DFT results

An ordered monolayer of the thiol C11H24S (R-SH → RS* + H*, R = undecyl, H* on a surface anion) on bare α-Al2O3(0001) was studied in BEEF-vdW on rev-vdW-DF2 geometries (remark: this kind of calculation missed its lab check), where its most stable coverage by energy per molecule (among 2.56, 3.41 and 5.11) equals 3.41 molecules/nm².
An ordered monolayer of the phosphonic acid C6H7O3P (R-PO(OH)2 → RPO3H* + ½ H2, R = phenyl) on clean molybdenum (110) surface was studied in optB88-vdW on rev-vdW-DF2 geometries (remark: this kind of calculation missed its lab check), where its most stable coverage by energy per molecule (among 3.58, 4.09 and 4.77) equals 4.77 molecules/nm².
An ordered monolayer of the thiol C12H10S (R-SH → RS* + ½ H2, R = biphenyl-4-yl) on clean silver (111) surface was studied in BEEF-vdW on rev-vdW-DF2 geometries (remark: this kind of calculation missed its lab check; without the metal adatoms that real thiolates bind), where its most stable coverage by energy per molecule (among 3.47, 3.97 and 4.63) equals 3.47 molecules/nm².
Within r2SCAN+rVV10 on rev-vdW-DF2 geometries, an ordered monolayer of the alkyne C10H18 (R-C≡CH → RCC* + ½ H2, R = octyl) on clean cobalt (0001) surface (remark: this kind of calculation missed its lab check) is found to have a most stable coverage by energy per molecule (among 3.81, 4.76 and 5.44) of 3.81 molecules/nm².
An ordered monolayer of the thiol C11H24S (R-SH → RS* + H*, R = undecyl, H* on a surface anion) on pristine (001) facet of monoclinic-phase HfO₂ was studied in optB88-vdW on rev-vdW-DF2 geometries (remark: this kind of calculation missed its lab check; at one density or more, includes a rearrangement of the surface), where its preferred areal density based on per-molecule energy (2.53 versus 3.79) equals 3.79 molecules/nm².
Within optB88-vdW on rev-vdW-DF2 geometries, an ordered monolayer of the amine C18H39N (R-NH2 → RNH2*, R = octadecyl) on pristine (001) facet of monoclinic-phase WO₃ (remark: this kind of calculation missed its lab check) is found to have a preferred areal density based on per-molecule energy (1.84 versus 3.69) of 3.69 molecules/nm².
Within optB88-vdW on rev-vdW-DF2 geometries, an ordered monolayer of the phosphonic acid C8H19O3P (R-PO(OH)2 → RPO3* + H2, R = octyl) on clean ruthenium (0001) surface (remark: this kind of calculation missed its lab check) is found to have a most stable coverage by energy per molecule (among 3.17, 3.97 and 4.54) of 3.97 molecules/nm².
An ordered monolayer of the phosphonic acid C10H6F17O3P (R-PO(OH)2 → RPO3H* + ½ H2, R = 1H,1H,2H,2H-perfluorodecyl) on clean tungsten (110) surface was studied in rev-vdW-DF2 (remark: this kind of calculation missed its lab check), where its most stable coverage by energy per molecule (among 2.36, 2.83 and 3.54) equals 3.54 molecules/nm².
An ordered monolayer of the thiol C18H38S (R-SH → RS* + ½ H2, R = octadecyl) on clean iridium (111) surface was studied in BEEF-vdW on rev-vdW-DF2 geometries (remark: this kind of calculation missed its lab check), where its most stable coverage by energy per molecule (among 3.93, 4.49 and 5.24) equals 3.93 molecules/nm².
Within BEEF-vdW on rev-vdW-DF2 geometries, an ordered monolayer of the amine C4H11N (R-NH2 → RNH2*, R = butyl) on clean copper (100) surface (remark: this kind of calculation missed its lab check; at one density or more, not every molecule is bonded to the surface) is found to have a most stable coverage by energy per molecule (among 3.94, 4.51 and 5.26) of 4.51 molecules/nm².
An ordered monolayer of the thiol C12H26S (R-SH → RS* + H*, R = dodecyl, H* on a surface anion) on bare AlN(10-10) was studied in BEEF-vdW on rev-vdW-DF2 geometries (remark: this kind of calculation missed its lab check), where its most stable coverage by energy per molecule (among 2.59, 3.24 and 4.32) equals 3.24 molecules/nm².
An ordered monolayer of the phosphonic acid C11H25O3P (R-PO(OH)2 → RPO3H* + H*, R = undecyl, H* on a surface anion) on pristine Cu₂O(111) was studied in optB88-vdW on rev-vdW-DF2 geometries (remark: this kind of calculation missed its lab check; a non-stoichiometric surface may be more stable; at one density or more, not every molecule is bonded to the surface; at one density or more, protons moved, so the layer isn't quite the equation's product; at one density or more, includes a rearrangement of the surface), where its preferred areal density based on per-molecule energy (3.23 versus 4.84) equals 3.23 molecules/nm².
Within rev-vdW-DF2, an ordered monolayer of the carboxylic acid C5H10O2 (R-COOH → RCOO* + H*, R = butyl, H* on a surface anion) on bare anatase TiO₂(101) slab (remark: this kind of calculation missed its lab check; at one density or more, protons moved, so the layer isn't quite the equation's product) is found to have a most stable coverage by energy per molecule (among 2.58, 3.45 and 5.17) of 2.58 molecules/nm².
An ordered monolayer of the thiol C6H6S (R-SH → RS* + H*, R = phenyl, H* on a surface anion) on pristine (1̄11) facet of monoclinic-phase ZrO₂ was studied in r2SCAN+rVV10 on rev-vdW-DF2 geometries (remark: this kind of calculation missed its lab check; at one density or more, protons moved, so the layer isn't quite the equation's product), where its preferred areal density based on per-molecule energy (2.25 versus 4.51) equals 2.25 molecules/nm².
An ordered monolayer of the thiol C2H6S (R-SH → RS* + ½ H2, R = ethyl) on bare TiN(100) was studied in rev-vdW-DF2 (remark: this kind of calculation missed its lab check), where its most stable coverage by energy per molecule (among 3.2, 3.74 and 4.48) equals 4.48 molecules/nm².
An ordered monolayer of the silanetriol C11H26O4Si (O-H* + R-Si(OH)3 → O-Si(OH)2R* + H2O, R = 11-hydroxyundecyl) on α-cristobalite SiO₂(101) slab with a single-silanol surface coverage of 4.9 per nm² was studied in optB88-vdW on rev-vdW-DF2 geometries (remark: this kind of calculation missed its lab check; the silanes aren't cross-linked), where its preferred areal density based on per-molecule energy (2.45 versus 4.9) equals 4.90 molecules/nm².